Calculations on an ordered monolayer of the phosphonic acid C12H27O3P (R-PO(OH)2 → RPO3H* + ½ H2, R = dodecyl) on bare Nb(110) (4.34 molecules per nm², 1 per cell) with rev-vdW-DF2 yield a tail gauche bond count of 0 per cell, a mean number of adsorbate–substrate bonds of 4 per molecule and an average distance from the adsorbate's O to the surface Nb atoms it is bonded to of 2.32 Å.

With rev-vdW-DF2, we obtain for an ordered monolayer of the amine C12H27N (R-NH2 → RNH2*, R = dodecyl) on uncoated θ-TaN(0001) whose outermost layer is Ta (1-molecule cell, 4.48 molecules/nm²) (remark: this kind of calculation missed its lab check; such changes were mostly too negative) a coating-induced work function change of -2.84 eV.

With RPBE//rev-vdW-DF2, we obtain for bond scission in CHOH* to give CH* and OH* on Ir(111) with a pre-existing CH3C adlayer of density 5.8 nm⁻² (periodic surface cell of 1.03 square nanometres) an E_a from the adsorbed reactant of 0.75 eV, an activation energy of the reverse reaction from the separately adsorbed products of 0.79 eV and a difference in gas-referenced transition-state energy between the covered and clean surfaces (covered − clean) of 0.58 eV.

With RPBE, we obtain for a Si dangling bond (backed by three O) near the interface of SiO2 on Si(001) (model 3) (3.6 Å into the amorphous SiO2 from interface 2, total charge 0, reaction: Si-H + NH3 → Si-NH2 + H2) (remark: one path at one site in one model; the products have a lower arrangement; not checked against measurements) a product-state energy referenced to the isolated neutral passivated defect and gaseous NH3 of 0.36 eV.

With PBEsol ΔSCF on r²SCAN+rVV10 geometries, we obtain for a surface Al atom (bonded to 5 O, and to O of the adsorbate; 1.9 Å below the adsorbate-free surface's top heavy atom) beside intact adsorbed Hf(OEt)4 on amorphous Al2O3 with 7.2 OH per nm² (coverage 0.45 per nm²) (remark: its lab check passed, but had no case like this; one small patch, and a learned potential made the glass; the surface is metastable, as it has a lower form; a bond of the surface opens) a ΔBE(Al 2p3/2) vs. the substrate peak of 0.16 eV.

With rev-vdW-DF2 with HSE06 band edges, we obtain for tellurium on the arsenic site in luzonite AlAs4Ga3 (ordered alloy, chemical potentials referenced to the elemental phases) (remark: not checked against measurements) a formation energy with the Fermi level at midgap of 0.60 eV and a lowest-formation-energy charge state at midgap of 1 e.

With r²SCAN on HSE06 geometries, we obtain for F on C's site next to Si on C's site in 4H-SiC (P63mc) (4H polytype, charge 0, spin 1/2, on the quasi-cubic site of C and the quasi-cubic site of C, about C1 symmetry, nucleus: C with 4 Si at 1.86 to 1.89 Å, 4.98 Å from the atom with the most spin) an integrated spin magnetization in the atom's Voronoi volume of 0.023 electrons.

With DD-r²SCAN, we obtain for fluorine on the oxygen site in baddeleyite (O2Zr) (3-fold Zr-coordinated O site, mean distance 2.09 Å, total magnetic moment 0 μB for q = +1 and 1 μB for q = 0) (remark: the host also self-traps holes; such values missed their lab check) a PL FWHM (0 K, hole capture, initial charge 0) of 0.57 eV.

With rev-vdW-DF2, we obtain for the band of the antisymmetric C-H stretch of CH3 bonded to C (3 modes per cell) at the reacting site after the step O-H* + AlEt3 → O-AlEt2* + C2H6 on hydroxylated (-111)-oriented monoclinic HfO2 surface with 2.3 × 10¹⁴ terminal and 2.3 × 10¹⁴ bridging OH per cm² (slab model with a cell area of 1.3 nm²) (remark: not checked against measurements; the product may have lower forms) an infrared intensity I_⊥ (per cell, field perpendicular to the surface plane) of 61 km/mol.

With rev-vdW-DF2, we obtain for the reaction Ni(dmap)2* → Ni(CH3N(CH3)CHCH(CH3)O)(dmap)* + H* on Ni/Si-terminated NiSi(111) (dmap: 1-dimethylamino-2-propoxide) (remark: this method puts whole depositions too far uphill) a ΔE_r (each adsorbed species calculated separately) of 0.35 eV.

Calculations on vacancy-mediated yttrium diffusion in RuTi (Pm-3m) (substitutional on the Ti site, paired with V_Ti) with DFT-r2SCAN (remark: not checked against measurements) yield a solute–vacancy binding energy (positive = attractive) of 0.24 eV.

Calculations on the aqueous cleavage of the Si-C bond of Si(OH)3-CH3 (a cluster model of a low-k organosilicate) by water (4 further explicit waters, in pure water, direct path with no adduct) with ωB97M-V/SMD//B3LYP-D4 (remark: this method missed its lab check) yield a gas-phase electronic term ΔE‡_gas of the Gibbs energy of activation at 25 °C of 132.7 kJ mol⁻¹, a continuum solvation term of the activation Gibbs energy ΔG‡ at 25 °C of 22.7 kJ mol⁻¹, a zero-point correction to the Gibbs free energy barrier at 25 °C of -0.9 kJ mol⁻¹, a finite-temperature enthalpy correction to the Gibbs free energy barrier (without ZPVE) at 25 °C of -5.0 kJ mol⁻¹ and an entropy term (-TΔS) of the free energy barrier at 25 °C of 57.9 kJ mol⁻¹.

With DD-PBE0 on HSE06 geometries, we obtain for a complex of iron on the gallium site and interstitial nitrogen in hexagonal GaN (charge 0, spin 2, about Cs symmetry, nucleus: Ga with 4 N at 1.86 to 1.92 Å, 3.49 Å from the atom with the most spin) a C_Q(⁶⁹Ga) of 27.5 MHz and an integrated spin magnetization in the atom's Voronoi volume of -0.004 electrons.

With HSE06 (relaxed in HSE06) + transition-state theory with r²SCAN prefactors, we obtain for interstitial O in amorphous InGaZnO4 of low density (5.24 g/cm³) (mean over sites) (remark: a learned potential made the glass; not checked against measurements; it may sooner change its charge at most sites; a lower hop is often missed) a log₁₀(k/s⁻¹) for lowest-barrier transfer of the O–O bond to a new O pair, q = 0, 100 °C of -6.3, a log₁₀(k/s⁻¹) for lowest-barrier transfer of the O–O bond to a new O pair, q = 0, 250 °C of -0.8 and a log₁₀(k/s⁻¹) for lowest-barrier transfer of the O–O bond to a new O pair, q = 0, 400 °C of 2.3.

With DFT-r2SCAN, we obtain for a complex of gallium on the aluminum site and interstitial nitrogen in wurtzite AlN (P6_3mc) (charge -3, C1 but nearly Cs symmetry, further mode above the host's phonon bands: the only one, largest on an N with 4 Al as neighbours) a harm. freq. of 1059 cm-1.

Calculations on interstitial oxygen in MgSe8Zn7 (F-43m) (ordered alloy, chemical potentials referenced to the elemental phases) with rev-vdW-DF2 with HSE06 band edges (remark: a lower state may be missing; not checked against measurements) yield a formation energy with the Fermi level at midgap of -0.32 eV and a lowest-formation-energy charge state at midgap of 0.00 e.

With rev-vdW-DF2, we obtain for the band of the antisymmetric C-H stretch of CH3 bonded to Si (6 modes per cell) at the reacting site after the step S-H* + SiMe3(NMe2) → S-SiMe3* + HNMe2 on SH/H-terminated Ge(100)-(2×1) (one of each per dimer, all SH on the same side of the dimer row) (slab model with a cell area of 1.3 nm²) (remark: the product may have lower forms) a ⟨d⟩ of the stretching bonds of 1.102 Å.

With r²SCAN+rVV10, we obtain for the reaction Si-O + H2 → Si-H + H-O of one molecule with one Si-O bond in Al2SiO5 (amorphous) (breaking one 1.61 Å bond picked to give a low-energy product, where the target Si has 4 bonds to O and the outgoing O has 1 to Si and 1 to Al, meeting at 113°) (remark: this method missed its lab check on reaction energies; a learned potential made the glass; other bonds change too; the search is unsure in glasses with a metal) a product-state energy with the free molecule plus empty glass as the zero of energy (negative = more stable) of 0.47 eV.

Calculations on an O vacancy with added S near the interface of amorphous HfO2 on amorphous In2O3 (0.6 Å into the amorphous In2O3 from interface 1) with TASK (remark: one site in one model; a metastable level in HSE06; the glass itself may hold the carrier; the passivant doesn't stay bonded at the defect; includes a wider rearrangement of the stack; the same calculation in HSE06 missed its lab check) yield a +6/+4 CTL referenced to the VBM of amorphous In2O3 of 1.31 eV.

Calculations on P occupying a lattice site of Si with additional H near the interface between a film of HfO2 and its Si(001) substrate (0.4 Å into the silicon from its upper (001) interface with HfO2 (interface 1)) with DFT-HSE06 (remark: one site in one model; shallow levels aren't counted; the passivant doesn't stay bonded at the defect; includes a wider rearrangement of the stack) yield an equilibrium charge state at E_F = E_VBM of Si of 2 e and a charge state of lowest formation energy at the Si conduction band minimum of -2 e.

With r²SCAN+rVV10, we obtain for CF2 on the fully Si–F terminated Si(111) surface (molecular adsorption, coverage 0.87 nm⁻²) (remark: an idealized termination; at best metastable, as a reacted form is lower in r2SCAN+rVV10) a Bader net charge on the adsorbed molecule or its fragments of 0.04 e and an adsorbate-induced shift of the vacuum level of -0.30 eV.

With RPBE//rev-vdW-DF2, we obtain for the reaction Hf(NH2)CpCl2* → HfCpCl2* + NH2* on Hf/N-terminated HfN(100) an E_a from the adsorbed reactant of 0.85 eV.

Calculations on the reaction AlH(EtCp)* → Al(EtCp)* + H* on Al-terminated Ni2Al3(10-11) with r²SCAN+rVV10//rev-vdW-DF2 (remark: this method puts whole depositions too far uphill) yield a ΔE_r (each adsorbed species calculated separately) of -0.22 eV.

With binary-encounter-Bethe (BEB) theory on G0W0 levels//ωB97X-D3(BJ), we obtain for gaseous ScH (name: scandium monohydride) (remark: not checked against measurements; a ground state's spin is unsure; spin-contaminated) a total electron-impact ionization cross section Q_ion(8 eV) of 0.714 Å², a total electron-impact ionization cross section Q_ion(10 eV) of 1.47 Å², a total electron-impact ionization cross section Q_ion(12 eV) of 2.40 Å², a total electron-impact ionization cross section Q_ion(15 eV) of 3.51 Å², a total electron-impact ionization cross section Q_ion(20 eV) of 4.71 Å² and a total electron-impact ionization cross section Q_ion(30 eV) of 5.77 Å².